PET-OMat-S (machine-learned potential) run on tetragonal PtCo4Sc5 (No. 123) finished: elastic stiffness constant C44 = 53.40 GPa, Hill-averaged Poisson ratio = 0.325, polycrystalline longitudinal elastic wave velocity v_l = 5.080 km/s, transverse sound velocity v_t of the polycrystalline aggregate = 2.589 km/s, Θ_D (elastic) = 344.1 K
PET-OMat-S (machine-learned potential) run on trigonal NbMnLaO6 (No. 149) finished: elastic stiffness constant C44 = 48.53 GPa, Hill-averaged Poisson ratio = 0.332, polycrystalline longitudinal elastic wave velocity v_l = 6.263 km/s, transverse sound velocity v_t of the polycrystalline aggregate = 3.144 km/s, Θ_D (elastic) = 440.2 K
SevenNet-0 (machine-learned potential) run on Ca4Ga2Al (R-3m) finished: elastic stiffness constant C44 = 13.25 GPa, Hill-averaged Poisson ratio = 0.368, polycrystalline longitudinal elastic wave velocity v_l = 3.888 km/s, transverse sound velocity v_t of the polycrystalline aggregate = 1.774 km/s, Θ_D (elastic) = 194.1 K
PET-MAD-S 1.6 (machine-learned potential) run on trigonal InGa2PBi2 (No. 156) finished: elastic stiffness constant C44 = 22.20 GPa, Hill-averaged Poisson ratio = 0.291, polycrystalline longitudinal elastic wave velocity v_l = 3.352 km/s, transverse sound velocity v_t of the polycrystalline aggregate = 1.819 km/s, Θ_D (elastic) = 194.6 K